First-principles data

r2SCAN gives YP5O14 in No. 15 a hole effective mass perpendicular to the ab plane of 4.5 m_0, a hole effective mass along a of 12 m_0 and a mh* along b of 19 m_0. r2SCAN+rVV10 gives Rb3GeCl7 in P4/mbm a valence-band hole effective mass within the ab plane of 8.2 m_0 and an effective hole mass along the crystallographic c axis of 14 m_0. r2SCAN+rVV10 predicts that C6H5ClN2O2 in P-1 has a hole mass along an axis tilted 18° from [111] of 10 m_0, a hole mass along an axis tilted 16° from [10−1] of 14 m_0 and an effective mass of holes at 11° to the ac-plane normal of 15 m_0. r2SCAN+U gives Ca9Y3Co4O24 in P1 an effective mass of holes at 28° to the ac-plane normal of 7.8 m_0, a hole mass along an axis tilted 6° from [011] of 17 m_0 and a m* of holes at 5° from the a-axis of 25 m_0. r2SCAN+U predicts that MgFeSnF6 in No. 5 has a hole mass along an axis tilted 8° from [10−1] of 16 m_0 and a mh* along b of 34 m_0. r2SCAN predicts that NbO2F in Cc has a hole effective mass at 4° from the normal to the bc plane of 1.9 m_0, a mh* along b of 2.8 m_0 and a hole effective mass mh* at 4° from [001] of 3.1 m_0. r2SCAN+U gives Pb2CoTeO6 in R-3 a valence-band hole effective mass within the ab plane of 2.8 m_0 and an effective hole mass along the crystallographic c axis of 3.7 m_0. r2SCAN+U+rVV10 predicts that RbMgVCl6 in No. 5 has a mh* along b of 8.1 m_0, a hole mass along an axis tilted 24° from [10−1] of 23 m_0 and a hole mass along an axis tilted 16° from [101] of 42 m_0. r2SCAN predicts that PdAlPaO6 in No. 149 has a valence-band hole effective mass within the ab plane of 4.8 m_0 and an effective hole mass along the crystallographic c axis of 1.9 m_0. r2SCAN+rVV10 gives RbLiGa2Br8 in No. 148 a valence-band hole effective mass within the ab plane of 5.0 m_0 and an effective hole mass along the crystallographic c axis of 7.6 m_0. r2SCAN+rVV10 gives CmOI in No. 129 a valence-band hole effective mass within the ab plane of 0.79 m_0 and an effective hole mass along the crystallographic c axis of 9.1 m_0. r2SCAN+U gives Rb2Fe2O(AsO4)2 in No. 62 a mh* along b of 0.98 m_0 and a hole effective mass along a of 17 m_0. r2SCAN+U+rVV10 gives hohmannite (Fe2O(SO4)2·8H2O) a hole effective mass at 26° from the normal to the bc plane of 20 m_0 and a hole mass along an axis tilted 19° from [1−1−1] of 25 m_0. r2SCAN+rVV10 gives Rb2MgThSe4 in No. 10 a hole effective mass along a of 0.62 m_0, a hole effective mass perpendicular to the ab plane of 3.5 m_0 and a mh* along b of 4.2 m_0. r2SCAN+rVV10 gives KNaNpSe3 in No. 11 a mh* along b of 0.85 m_0, a hole mass along an axis tilted 10° from [101] of 5.1 m_0 and a hole mass along an axis tilted 25° from [10−1] of 15 m_0. r2SCAN+U+rVV10 predicts that LiAgMn2Br6 in R3 has a valence-band hole effective mass within the ab plane of 3.7 m_0 and an effective hole mass along the crystallographic c axis of 3.7 m_0. r2SCAN+U gives Mn2FeGaO6 in No. 1 an effective mass of holes at 14° to the ac-plane normal of 1.1 m_0, a hole effective mass mh* at 24° from [001] of 4.2 m_0 and a m* of holes at 10° from the a-axis of 5.2 m_0. r2SCAN+U+rVV10 gives Mn3CrO8 in No. 166 a valence-band hole effective mass within the ab plane of 1.7 m_0 and an effective hole mass along the crystallographic c axis of 16 m_0. r2SCAN+rVV10 gives RbKAuAs in No. 40 a mh* along b of 1.6 m_0, a hole effective mass along a of 3.3 m_0 and an effective hole mass along the crystallographic c axis of 4.3 m_0. r2SCAN+rVV10 gives Cs3Cu3P2 in No. 166 a valence-band hole effective mass within the ab plane of 1.3 m_0 and an effective hole mass along the crystallographic c axis of 1.3 m_0. r2SCAN gives Ag2GeSeS2 in No. 36 a hole effective mass along a of 0.74 m_0, an effective hole mass along the crystallographic c axis of 1.1 m_0 and a mh* along b of 1.2 m_0. r2SCAN+rVV10 gives MgGaBr3 in No. 62 a hole effective mass along a of 0.92 m_0, a mh* along b of 1.5 m_0 and an effective hole mass along the crystallographic c axis of 4.7 m_0. r2SCAN+rVV10 predicts that GeO in Imm2 has a mh* along b of 0.63 m_0, an effective hole mass along the crystallographic c axis of 2.0 m_0 and a hole effective mass along a of 4.5 m_0. r2SCAN+rVV10 gives Na2UGeTe4 in P2/m a mh* along b of 0.33 m_0, a hole effective mass along a of 11 m_0 and a hole effective mass perpendicular to the ab plane of 22 m_0.